Calculated properties

crystal; symmetry; theory; result
NiSe; Cmcm; r2SCAN meta-GGA; K0 125 GPa
SrGe2Te3; P-3m1; r2SCAN meta-GGA; elastic-constant Debye temperature TD 252.3 K
BeZnSn2As4; I-4; PET-MAD-S 1.6 (machine-learned potential); softest optical mode frequency at q = 0 (negative if unstable) 80.36 cm-1
NbBi2CsSe6; C2/m; GW (G0W0 from r2SCAN); computed smallest direct gap 1.317 eV